tantalum telluride (Ta3Te2) [I4/mmm, tetragonal]
functional: r2SCAN+D4
exfoliation energy: 23.2 meV/Å²
exfoliation energy without the dispersion term: 8.61 meV/Å²